Simulation summary

When 1L-PtSe2/1L-WSe2 is calculated with HSE06 with r²SCAN's spin-orbit shift, the computed band gap E_g of WSe2 is 1.72 eV and the computed band gap E_g of PtSe2 is 1.74 eV.
When 1L-BiOCl/1L-BiOBr is calculated with HSE06 with r²SCAN's spin-orbit shift, the computed band gap E_g of BiOBr is 3.08 eV and the computed band gap E_g of BiOCl is 3.51 eV.
We ran HSE06 with r²SCAN's spin-orbit shift on 1L-WSeS/1L-PtSeTe and found that its computed band gap E_g of PtSeTe is 1.13 eV and its computed band gap E_g of WSeS is 1.90 eV.
When 1L-BiOCl/1L-SnS is calculated with HSE06 with r²SCAN's spin-orbit shift, the computed band gap E_g of SnS is 2.13 eV and the computed band gap E_g of BiOCl is 3.51 eV.
We ran HSE06 with r²SCAN's spin-orbit shift on 1L-PtTeSe/1L-HfSe2 and found that its computed band gap E_g of HfSe2 is 1.13 eV and its computed band gap E_g of PtTeSe is 1.13 eV.
We ran HSE06 with r²SCAN's spin-orbit shift on 1L-ZrSSe/1L-WSe2 and found that its computed band gap E_g of WSe2 is 1.72 eV and its computed band gap E_g of ZrSSe is 1.38 eV.
We ran HSE06 with r²SCAN's spin-orbit shift on 1L-BN/1L-phosphorene and found that its computed band gap E_g of phosphorene is 1.55 eV and its computed band gap E_g of BN is 5.65 eV.
We ran HSE06 with r²SCAN's spin-orbit shift on MoSi2N4 on MoTe2 and found that its computed band gap E_g of MoTe2 is 1.37 eV and its computed band gap E_g of MoSi2N4 is 2.40 eV.
We ran HSE06 with r²SCAN's spin-orbit shift on 1L-SnS/1L-GaS and found that its computed band gap E_g of GaS is 3.30 eV and its computed band gap E_g of SnS is 2.13 eV.
We ran HSE06 with r²SCAN's spin-orbit shift on 1L-CF/1L-WS2 and found that its computed band gap E_g of WS2 is 2.04 eV and its computed band gap E_g of CF is 4.91 eV.
When WS2 on WSeTe is calculated with HSE06 with r²SCAN's spin-orbit shift, the computed band gap E_g of WSeTe is 1.49 eV and the computed band gap E_g of WS2 is 2.04 eV.
We ran HSE06 with r²SCAN's spin-orbit shift on In2Se3-oct on WS2 and found that its computed band gap E_g of WS2 is 2.04 eV and its computed band gap E_g of In2Se3-oct is 1.50 eV.
We ran HSE06 with r²SCAN's spin-orbit shift on PbO on MoSe2 and found that its computed band gap E_g of MoSe2 is 1.79 eV and its computed band gap E_g of PbO is 3.56 eV.
When GaSe on WSe2 is calculated with HSE06 with r²SCAN's spin-orbit shift, the computed band gap E_g of WSe2 is 1.72 eV and the computed band gap E_g of GaSe is 2.98 eV.
We ran HSE06 with r²SCAN's spin-orbit shift on 1L-CF/1L-SnS and found that its computed band gap E_g of SnS is 2.13 eV and its computed band gap E_g of CF is 4.91 eV.
When 1L-HfNCl/1L-CdI2 is calculated with HSE06 with r²SCAN's spin-orbit shift, the computed band gap E_g of CdI2 is 3.12 eV and the computed band gap E_g of HfNCl is 3.37 eV.